[HSE03] (11-20)-oriented NaCrSe2 surface (R3m), 7.4 Å film: ionization energy = 4.98 eV
[HISS] (11-20)-oriented Sn4GeTe5 surface (R-3m), 4.4 Å film: ionization energy = 4.79 eV
[HSE] (001)-oriented NiTa2O6 surface (P4_2/mnm), 9.0 Å film: ionization energy = 8.28 eV
[TASK] CoC4N2H4Cl2, sheet: ionization energy = 4.85 eV